DFT results

crystal; symmetry; case; functional; remark; result
Ta; Im-3m; free-standing 1.4 nm thick (110) film, 6 atomic layers; PBEsol + non-self-consistent spin-orbit coupling on rescaled r2SCAN geometries; -; g(E_F), electronic density of states per atom at the Fermi level 1.29 states/(eV atom)
loss of one O atom from adsorbed OBO to the Ru(10-15) surface, leaving BO* and O*; -; -; r2SCAN+rVV10//rev-vdW-DF2; the same calculation in rev-vdW-DF2 missed its lab check; E_a from the adsorbed reactant 1.18 eV
Zr-N scission by HCl at an oxidized Zr nitride surface (aqueous, cluster model ZrF₃-NHZr(OH)₃); -; via initial addition of the incoming ligand to the metal, 1 M etchant as a preformed complex, 3 added explicit waters; ωB97M-V/SMD//B3LYP-D4; "this method missed its lab check; the metal has fewer neighbors than in many solids, so may react far more easily than its film; the metal may hold too few waters; ωB97M-V's barriers on metals are below measured ones; forms with a further bridge, which can be much lower, were left out"; "activation free energy at 25 °C (largest rise from the reactants or any earlier minimum) 63.2 kJ/mol; per-bond log10 TST rate (rate in s⁻¹) for 1 M preassociated etchant at T = 25 °C 1.7"
pristine RuAl(110); -; "surface Ru atom (bonded to H, 6 Al and 4 Ru; level with the adsorbate-free surface's top heavy atom; one of 2 alike) beside reacted SiH2Cl2 (split into ClSi (on Ru), 2 × H (on Ru) and Cl (on Al and Ru)), at a coverage of 1.00/nm²"; RPBE ΔSCF on r2SCAN+rVV10 geometries; "its lab check passed, but had no case like this; its calibration, in a metal, may not carry over; other products may be lower"; E_B(Ru 3d5/2) (E_F = 0, calibrated to one experimental line) 278.66 eV
cubic silver (Ag); Fm-3m, no. 225; niobium on the silver sublattice at the γ_us configuration for (111) slip by 1/6[11-2]; PBEsol on r2SCAN geometries; "not checked against measurements; this method finds another magnetic state"; "segregation energy at the site closest to the fault plane (negative = bound) 0.071 eV; E_seg at the most stable site near the fault, negative for binding 0.009 eV"
a-Ta₂O₅ at a surface coverage of 4.7 OH/nm²; -; reaction O-H* + HfCp(NMe2)3 → O-Hf(C5H5)(NMe2)2* + HNMe2 (first ligand exchange), 1.27 nm² supercell; HSE06-D3(BJ)//r2SCAN+rVV10; one patch of a glass that a learned potential made; "computed E_LUMO − E_HOMO of the thin slab before the step (surface states counted) 4.80 eV; top of the slab's occupied states referenced to vacuum before the step -7.42 eV; vacuum-aligned lowest empty level of the slab before the surface reaction -2.61 eV; computed thin-slab band gap including surface states after the reaction and removal of any gaseous product 3.31 eV; slab HOMO energy vs. vacuum after reaction (any gas-phase product removed) -5.48 eV; vacuum-aligned lowest empty level of the slab after reaction and purge of any gaseous product -2.17 eV"
the gas-phase reaction BiMe2(hmds) → BiMe2 + hmds; -; hmds: bis(trimethylsilyl)amido; a collision-limit estimate on ωB97M(2)//PBE0-D3(BJ); not checked against measurements; "common logarithm of an upper bound on the high-pressure-limit rate constant in s⁻¹ at 200 °C -8.0; common logarithm of an upper bound on the high-pressure-limit rate constant in s⁻¹ at 300 °C -3.0; common logarithm of an upper bound on the high-pressure-limit rate constant in s⁻¹ at 400 °C 0.5"
gaseous 1-C4F8; -; name: octafluoro-1-butene; ωB97X-D3(BJ); -; "shortest C–F bond distance 1.308 Å; largest bond distance r(C–F) 1.350 Å; smallest carbon-carbon bond distance 1.326 Å; length of the longest carbon–carbon bond 1.553 Å"